crystal  symmetry  case  theory  remark  result
diamond cubic Si  Fd-3m  Pt on Si's site next to Sn on Si's site, net spin 0 μB at charge +2 and 1 μB at charge +1  DD-r²SCAN  -  E(2+/+) - E_VBM 0.04 eV; E_CBM - E(2+/+) 1.11 eV
2H-MoSe2  P63/mmc  Br on Se's site  r²SCAN+rVV10 with HSE06 band edges  a charge may not be stable; this method missed its lab check  E(0/-) - E_VBM 1.32 eV; E_CBM - E(0/-) 0.07 eV
monoclinic zirconia  P21/c, monoclinic  interstitial Si (Si(i))  DD-RSH-CAM  a lower state may be missing; this method missed its lab check  E(4+/2+) - E_VBM 4.12 eV; E_CBM - E(4+/2+) 2.17 eV; E(2+/0) - E_VBM 5.35 eV; E_CBM - E(2+/0) 0.94 eV
diamond-cubic Ge  Fd-3m  Br on Ge's site  HSE  an unsure finite-size correction; not converged with the cell's size; spin-orbit coupling matters here, and is left out; a charge may not be stable; this method missed its lab check  E(0/-) - E_VBM 0.66 eV; E_CBM - E(0/-) 0.10 eV
added Mo atom in a-GeSe2  -  ensemble mean over amorphous models, lowest-energy site in each  r²SCAN  not checked against measurements; a learned potential made the glass; the guest binds to a flaw of the glass in some cells; charge or spin leaves the guest in some cells; inside a band  E(3+/2+) - E_VBM -0.62 eV
substitutional Bi on the W site in freestanding 2H-WSe2 monolayer  -  -  HSE  such values missed their lab check  E(+/0) - E_VBM 0.15 eV; E_CBM - E(+/0) 1.92 eV; ε(+1/0) − E_vac -5.32 eV; E(0/-) - E_VBM 1.05 eV; E_CBM - E(0/-) 1.02 eV; ε(0/-1) − E_vac -4.42 eV
zinc blende boron phosphide  -  interstitial Cu (Cu(i))  DD-RSH-CAM + a hydrogenic model with r²SCAN's band mass  a lower state may be missing; less sure for a partly filled d or f shell; this method missed its lab check  E(+/0) - E_VBM 1.90 eV; E_CBM - E(+/0) 0.06 eV
anatase TiO2  I41/amd  Ga on Ti's site  HSE  the host's gap is unsure; not checked against measurements  E(3+/2+) - E_VBM 0.70 eV; E_CBM - E(3+/2+) 2.99 eV
ordered Hf0.5Zr0.5O2  P-1, triclinic  substitutional La on the Hf site (La(Hf)), chemically ordered alloy  DD-RSH-CAM  less sure for a partly filled d or f shell; this method missed its lab check  E(+/-) - E_VBM 1.60 eV; E_CBM - E(+/-) 4.92 eV
ordered Sc0.125Al0.875N  Cm  substitutional Na impurity at the Sc site, chemically ordered alloy  DD-RSH-CAM  -  E(-/2-) - E_VBM 2.74 eV; E_CBM - E(-/2-) 3.27 eV
cristobalite-like GeSe2  I-42d  P on Ge's site  r²SCAN+rVV10 with HSE06 band edges  this method missed its lab check  E(+/-) - E_VBM 1.47 eV; E_CBM - E(+/-) 0.91 eV
CuAu-ordered Ga0.5Al0.5As  P-4m2, tetragonal  substitutional Sn on the As site (Sn(As)), chemically ordered alloy  r²SCAN with HSE06 band edges + a polaron self-interaction correction  may be too deep; this method missed its lab check  E(0/-) - E_VBM 0.58 eV; E_CBM - E(0/-) 1.27 eV